First-principles data

formula & space group & system & theory & result \\
\hline
ordered Cs$_{1.5}$Rb$_{0.5}$PbSn & C2, #5 & start: r²SCAN & G0W0@r2SCAN & minimum direct gap from r²SCAN-based G₀W₀ 1.72 eV; E$_{g}$,dir − E$_{g}$ (G0W0 on r2SCAN) 0.19 eV \\
SrCo$_{2}$NbN$_{3}$ & Cmcm, #63 & - & DFT (r2SCAN) & calculated density 5.22 g/cm^3; energy above the convex hull of competing phases 81 meV atom⁻¹; energy of cohesion 5.26 eV atom⁻¹; N(E$_{F}$) 0.39 per eV per atom \\